{"compound": "TiO2 in the rutile structure with Te occupying 3 of the Ti sites in 8 formula units", "system": "one special quasirandom structure, relaxed to zero stress, C2, a ≤ b in the ideal rutile setting", "method": "r2SCAN+rVV10", "remark": "not checked against measurements", "length of lattice vector a [Å]": 4.839, "b lattice parameter [Å]": 4.839, "c [Å]": 3.117, "cell volume per formula unit [Å^3]": 36.42, "maximum lattice angle deviation from 90° [deg]": 3.4}
{"compound": "non-crystalline HfO2 with 6.7 surface OH groups per square nanometer", "system": "dimethylbis(methylcyclopentadienyl)hafnium adsorbed on a full inhibitor layer of aniline (bound by aniline + OH* → C6H6N* + H2O; 4.2 per nm²), less one molecule per cell,, slab cell with a surface area of 1.19 nm²", "method": "transition-state theory on r2SCAN+rVV10", "remark": "not checked against measurements; one patch of a glass that a learned potential made; with estimated vibrations", "molecular desorption activation energy from the local Arrhenius slope at 250 °C [eV]": 0.72, "log₁₀ of the Arrhenius prefactor for desorption of the intact molecule, in s⁻¹, at 250 °C": 18.4, "log10(k_des/s⁻¹) for molecular desorption at 150 °C": 9.7, "log10(k_des/s⁻¹) for molecular desorption at 250 °C": 11.4, "log10(k_des/s⁻¹) for molecular desorption at 350 °C": 12.5}
{"compound": "an isolated pair of neutral H and Na atoms", "system": "lowest electronic state found, head-on collision, by centre-of-mass energy", "method": "scalar-relativistic LDA", "remark": "not checked against measurements", "closest-approach distance at 1000 eV [Å]": 0.0943}
{"compound": "an adatom of O on free-standing monolayer GeS (puckered)", "method": "rev-vdW-DF2", "remark": "one charge is never the lowest in HSE06 (negative U); an unsure charge correction; such values missed their lab check", "(-/2-) defect level above the top of the valence band [eV]": 1.26, "(-/2-) defect level below the bottom of the conduction band [eV]": 0.39, "ε(-1/-2) vs. vacuum [eV]": -3.89}
{"compound": "4H-SiC", "system": "P–vacancy defect pair (P(Si)–V(C)), 4H, q = +1, C site (4 × Si at 1.88–1.90 Å) + Si site (4 × C at 1.89–1.90 Å)", "method": "r2SCAN", "remark": "such values missed their lab check", "initial-state chemical shift of the C 1s binding energy with respect to the defect-free host, averaged over 3 atoms located 2.4 Å from the center of the defect [eV]": 0.84, "initial-state chemical shift of the C 1s binding energy with respect to the defect-free host, averaged over 6 atoms located 3.2 Å from the center of the defect [eV]": 0.71}
{"compound": "clean Mo(110) surface", "system": "reaction MoO2Cl2 → MoOCl2* + O* at a full inhibitor layer of methanethiol (bound by MeSH → CH3S* + ½ H2; 7.8 per nm²), less one molecule per cell,, slab cell with a surface area of 1.54 nm²", "method": "rev-vdW-DF2//r2SCAN+rVV10", "remark": "not checked against measurements; a higher saddle may lie on the way; the inhibitors move aside, over an unknown barrier", "transition-state energy referenced to the reactants at infinite separation [eV]": -2.23, "ΔE‡ shift of the TS level by the inhibitor (inhibited − uninhibited, best site on each) [eV]": 2.41}
{"compound": "fluorinated (0001)-oriented alpha-phase Al2O3, fluorine areal density 15.3×10¹⁴ cm⁻²", "system": "ligand transfer F* + HI → I* + HF, which hands I to a top Al atom (originally bonded to 3 O and 3 F), A = 1.37 nm² per surface cell", "method": "ωB97M-V//r2SCAN+rVV10", "remark": "r2SCAN+rVV10 missed its lab check on barriers; a lower path may exist", "ΔE‡ relative to the adsorbed state [eV]": 3.71, "energy of the TS referenced to the separated reactants [eV]": 3.54, "reverse activation barrier relative to an intermediate [eV]": 1.94, "effective activation energy Ea,eff (largest uphill climb from any state to a later one, desorption included) [eV]": 3.71}
{"compound": "one Ga atom on free-standing graphene with a six-atom hole (one ring) whose 6 rim atoms are replaced by N", "method": "r2SCAN+rVV10", "remark": "not checked against measurements; leaving the opening costs more", "ΔE‡ for passage through the sheet, relative to the landing site [eV]": 0.11}
{"compound": "gaseous CaO", "system": "name: calcium monoxide", "method": "ωB97M-V without VV10//ωB97X-D3(BJ)", "μ [D]": 9.67}
{"compound": "InGaZnO4", "space_group": "P2/m, No. 10", "system": "Al–vacancy defect pair (Al(Zn)–V(Zn)), Ga and Zn ordered in rows, charge 0, spin 1/2, about C1 symmetry, nucleus: In with 6 O at 2.10 to 2.28 Å, 4.62 Å from the atom with the most spin", "method": "PBEsol on HSE06 geometries", "remark": "this charge is never the stable one; the isotropic part lacks core polarization", "A_iso(¹¹⁵In) [MHz]": -45.9, "b(¹¹⁵In) (A∥ = a + 2b) [MHz]": 1.29}
{"compound": "an O vacancy in a stack of amorphous HfO2 between W(110) electrodes with 6.2 more O per nm²", "system": "3.6 Å from the electrode's outer plane at interface 2, in the amorphous HfO2, at a site bonded to 4 Hf, 8.8×10¹³ per cm²", "method": "LAK", "remark": "one site in one model", "number of electrons transferred from the defect to the electrode (Bader)": -0.02}
{"compound": "amorphous In-Zn oxide (In:Zn = 1:2)", "system": "O atom (bonded to 2 In and 2 Zn; 3.66 Å from the defect) at interstitial H (charge +1; as a hydroxyl; nearest metals Zn at 2.4 Å, Zn at 2.6 Å, Zn at 2.6 Å, Zn at 2.6 Å and Zn at 2.7 Å)", "method": "HSE06 on r2SCAN geometries", "remark": "such values missed their lab check; a learned potential made the glass; the structure isn't a minimum in HSE06", "¹⁷O NMR quadrupolar coupling parameter C_Q [MHz]": 1.26}
{"compound": "gas-phase reaction CuCp2 → CuCp + Cp", "method": "a collision-limit estimate on CCSD(T)//PBE0-D3(BJ)", "remark": "not checked against measurements; a large T1 diagnostic", "log10 of an upper bound on the high-pressure rate constant in s⁻¹ at 200 °C": -4.8, "log10 of an upper bound on the high-pressure rate constant in s⁻¹ at 300 °C": -0.7, "log10 of an upper bound on the high-pressure rate constant in s⁻¹ at 400 °C": 2.1}
{"compound": "bare m-ZrO2(-111) surface", "system": "ligand transfer O* + NbF5 → O-NbF4* + F*, which hands F to a top Zr atom (originally bonded to 6 O), A = 1.33 nm² per surface cell", "method": "transition-state theory on RPBE//r2SCAN+rVV10", "remark": "not checked against measurements; a higher saddle may lie on the way", "log10 of the rate coefficient in s⁻¹ for crossing the activation barrier from the adsorbed state, 150 °C": 7.6, "log10 of the rate coefficient in s⁻¹ for crossing the activation barrier from the adsorbed state, 250 °C": 8.6, "log10 of the rate coefficient in s⁻¹ for crossing the activation barrier from the adsorbed state, 350 °C": 9.2}
{"compound": "RuAl", "space_group": "Pm-3m, No. 221", "system": "shear plane (112), shear direction [-1-11], remaining stresses zero", "method": "RPBE", "remark": "the same calculation in r2SCAN missed its lab check; in r2SCAN an instability sets in before the peak", "ideal shear strength (ISS) taken as the first peak in true stress [GPa]": 14.8}
{"compound": "Cr3Si", "space_group": "Pm-3n, No. 223", "system": "randomly distributed substitutional Si on Cr sites, 6.2 defects per 100 lattice sites, i.e. 8% of the Cr sublattice, static lattice, directionally averaged", "method": "PBEsol + Kubo-Greenwood", "remark": "not checked against measurements", "residual (zero-temperature) resistivity [μΩ cm]": 74.3, "concentration-normalised residual resistivity of the defects [μΩ cm per % of sites]": 12}
{"compound": "wurtzite CdSe", "space_group": "P63mc, No. 186", "system": "B-on-Se substitution, at the chemical-potential limit giving the lowest formation energy, Δμ(B) = 0 eV, Δμ(Se) = -1.45 eV (elemental references)", "method": "r2SCAN+rVV10 with HSE06 band edges", "remark": "not checked against measurements", "defect formation energy ΔHD,q (q = +3, EF = EV) [eV]": 1.90, "defect formation energy ΔHD,q (q = +2, EF = EV) [eV]": 2.83, "defect formation energy ΔHD,q (q = +1, EF = EV) [eV]": 3.63, "defect formation energy ΔHD,q (q = 0, EF = EV) [eV]": 4.29, "defect formation energy ΔHD,q (q = -1, EF = EV) [eV]": 5.33, "defect formation energy ΔHD,q (q = -2, EF = EV) [eV]": 7.12}
{"compound": "gaseous MnH(CO)2", "system": "name: dicarbonylhydridomanganese", "method": "B2GP-PLYP-D3(BJ)//ωB97X-D3(BJ)", "remark": "not checked against measurements; spin-contaminated", "first VDE of the corresponding monoanion [eV]": 1.71}
{"compound": "cyclo[CH2CH2CH2CH2CH2CH2CH2CH]* on Rh(211)", "method": "optB88-vdW//rev-vdW-DF2", "remark": "the same calculation in rev-vdW-DF2 missed its lab check", "formation energy w.r.t. CH4(g) + H2(g) [eV]": 4.78}
{"compound": "splitting of adsorbed SiHN(C(CH3)(NCH3))(CH3) into surface-bound SiH and N,N'-dimethylacetamidinate fragments on the (111) face of nickel", "system": "Me-amd: N,N'-dimethylacetamidinate", "method": "rev-vdW-DF2", "nitrogen-silicon distance in the activated complex (bond being broken) [Å]": 2.54, "TS imaginary mode frequency with a frozen slab (absolute value) [cm^-1]": 131, "Bader charge on the adsorbate in the transition state (net) [e]": 0.20, "ΔE_ZPE‡ for the forward reaction [eV]": -0.03}
{"compound": "the gas-phase dissociative electron attachment e⁻ + P(NMe2) → P + NMe2⁻", "method": "PBE0-D3(BJ)//ωB97X-D3(BJ)", "remark": "not checked against measurements", "thermodynamic threshold (T = 0 K) [eV]": 2.41}
{"compound": "acid dissociation C3H8NO2⁺ ⇌ C3H7NO2 + H⁺ in water", "system": "ligand, in any protonation state: L-alaninate", "method": "DLPNO-CCSD(T)/CBS//B3LYP-D4 plus ωB97M-V/SMD solvation with no outer waters and a literature proton hydration energy", "remark": "the same calculation in ωB97M-V/SMD missed its lab check; the method's mean absolute error on like measurements is 3.2 log units", "acid dissociation constant (pKa) at 25 °C": 3.0}
{"compound": "elementary step HCO* → CO* + H* at the Al/Sc-terminated (111) surface of Al3Sc", "method": "RPBE//rev-vdW-DF2", "barrier height from the adsorbed reactant to the transition state [eV]": 0.64}
{"compound": "α-cristobalite SiO2(101) with 4.9 single silanols per nm²", "system": "reaction O-Hf(NEtMe)3* + MeOH → O-Hf(NEtMe)2(OMe)* + HNEtMe (co-reactant's ligand exchange; following O-H* + Hf(NEtMe)4 → O-Hf(NEtMe)3* + HNEtMe; the grafted Hf is bonded to one O and one OH of the surface), 1.63 nm² cell", "method": "HSE06-D3(BJ)//r2SCAN+rVV10", "remark": "not checked against measurements", "adsorption energy prior to reaction, negative for binding [eV]": -0.82, "reaction energy after desorption of the gaseous product, relative to the separated reactants [eV]": -0.36, "energy change from the separated reactants to the separated products, at the energetically preferred site found [eV]": -0.73, "energy of the adsorbed products relative to the separated reactants, before desorption [eV]": -0.96, "desorption energy of the gas-phase product [eV]": 0.60}
{"compound": "hydroxylated (0001) surface of hexagonal La2O3 with 10.0 OH groups per nm²", "system": "surface O atom (bonded to 2 La, and to Hf of the adsorbate; 0.2 Å below the adsorbate-free surface's top heavy atom; one of 2 alike) beside the adsorbed product of the step O-H* + O-Hf(NEtMe)3* → (O)2Hf(NEtMe)2* + HNEtMe (earlier: Hf(NEtMe)4 binds at O-H and loses NEtMe as HNEtMe), at a coverage of 0.83/nm²", "method": "r2SCAN ΔSCF on r2SCAN+rVV10 geometries", "remark": "its lab check passed, but had no case like this; one of several forms of this termination; the surface is metastable, as it has a lower form; the substrate's O line converged slowly; the product may have lower forms", "initial-state part of BE(O 1s) − BE(substrate O 1s) [eV]": 0.13}
{"compound": "4H polytype of SiC (P6₃mc) in which phosphorus occupies 0.781% of the carbon sites (3.8×10²⁰ dopants per cm³)", "system": "periodically repeated neutral dopants, k site coordinated by 4 Si, r2SCAN lattice constants of the pristine host, site symmetry 3m, no SOC", "method": "LAK on r2SCAN geometries", "remark": "not checked against measurements; another form is close in energy, and other methods may prefer it", "penetration of the Fermi level into the conduction band of the impurity-free host with as many electrons in a uniform positive background [eV]": 0.207}
{"compound": "HfZrO4", "space_group": "P-1", "system": "As on Zr's site, an ordered alloy", "method": "HSE06", "remark": "the host's gap may be too narrow; this method missed its lab check", "(+/-) defect level above the top of the valence band [eV]": 2.33, "(+/-) defect level below the bottom of the conduction band [eV]": 3.12}
{"compound": "free pair of neutral manganese and niobium atoms", "system": "lowest-lying state found, classical elastic scattering, repulsive part of the interaction, vs. relative kinetic energy", "method": "scalar-relativistic PBE0", "remark": "not checked against measurements", "σMT(E = 100 eV) [Å²]": 3.48, "σMT(E = 300 eV) [Å²]": 2.30, "σMT(E = 1000 eV) [Å²]": 1.34, "σMT(E = 3000 eV) [Å²]": 0.695}
{"compound": "P on S's site in free-standing monolayer 1T-HfS2", "method": "dielectric-dependent range-separated hybrid r2SCAN", "remark": "one charge is never the lowest in HSE06 (negative U); such values missed their lab check", "(+/0) defect level above the top of the valence band [eV]": 1.10, "(+/0) defect level below the bottom of the conduction band [eV]": 1.95, "ε(+1/0) vs. vacuum [eV]": -6.39, "(0/-) defect level above the top of the valence band [eV]": 1.22, "(0/-) defect level below the bottom of the conduction band [eV]": 1.83, "ε(0/-1) vs. vacuum [eV]": -6.27}
{"compound": "gas-phase dissociative ionization e⁻ + As(SiMe3)Cl2 → AsCl2 + SiMe3⁺ + 2 e⁻", "method": "B2GP-PLYP-D3(BJ)//ωB97X-D3(BJ)", "remark": "not checked against measurements", "thermodynamic threshold (T = 0 K) [eV]": 8.94}
{"compound": "initially bare NiAl(110), after adsorbing 8.7 F per nm²", "system": "removal of one surface atom as AlF3(g), 0.92 nm² cell", "method": "rev-vdW-DF2//r2SCAN+rVV10", "remark": "not checked against measurements; a rebuilt layer, which a real surface needn't reach; an upper bound", "lowest removal energy found among the sites, with any ligands supplied by the surface [eV]": 3.63}
{"compound": "Ti2N", "space_group": "P42/mnm", "system": "Li migration by the interstitial mechanism", "method": "RPBE on r2SCAN geometries", "remark": "not checked against measurements", "solution energy at the highest saddle point, relative to bulk Li [eV]": 3.50}